Q: What does DFT-r2SCAN give for the (103) surface of Fe2Co (I4/mmm)?
A: The specific surface energy is 2.7 J/m^2.

Q: What does DFT-r2SCAN give for MgCuAs(001) (I-4c2, #120)?
A: The specific surface energy is 0.7 J/m^2.

Q: What does DFT-r2SCAN give for Ti3Nb2C3N2(01-12) (R3m, #160)?
A: The specific surface energy is 2.4 J/m^2.

Task: estimate the DFT-r2SCAN result for the (104) surface of Ir4Ga3Al (P4/mmm).
Answer: specific surface energy 1.4 J/m^2

Q: What does DFT-r2SCAN give for D03 TaW3(331)?
A: The specific surface energy is 3.7 J/m^2.

Task: estimate the DFT-r2SCAN result for CaY2S3(131) (C2/m, #12).
Answer: specific surface energy 0.7 J/m^2

Q: What does DFT-r2SCAN give for GeO2(213) (I4_1/amd, #141)?
A: The specific surface energy is 1.1 J/m^2.

Task: estimate the DFT-r2SCAN result for SrAg4Au(11-21) (P-6m2, #187).
Answer: specific surface energy 0.8 J/m^2

Task: estimate the DFT-r2SCAN result for Ni5Si3(10-1) (C2/c, #15) (spin-unpolarized).
Answer: specific surface energy 2.0 J/m^2

Task: estimate the DFT-r2SCAN result for Co3P(130) (Cmcm, #63).
Answer: specific surface energy 1.8 J/m^2

Task: estimate the r2SCAN+rVV10 result for ordered ReSe0.5S1.5(211) (Imm2, #44) (remark: may be polar).
Answer: specific surface energy 1.2 J/m^2

Task: estimate the r2SCAN+rVV10 result for the (210) face of (NO)(BF4) (P2_12_12_1, #19).
Answer: specific surface energy 0.2 J/m^2

Task: estimate the DFT-r2SCAN result for SiTe2O8(31-1) (C2, #5) (remark: may be polar).
Answer: specific surface energy 1.4 J/m^2

Task: estimate the DFT-r2SCAN result for Ba2Hg(BO3)2(010) (Pbcn, #60).
Answer: specific surface energy 0.3 J/m^2

Task: estimate the DFT-r2SCAN result for Sr3Al2O6(101) (P2_12_12, #18).
Answer: specific surface energy 1.1 J/m^2

Q: What does r2SCAN+U give for Tl2Ni2O7(121) (Imma, #74) (spin-unpolarized) (remark: may be polar)?
A: The specific surface energy is 1.2 J/m^2.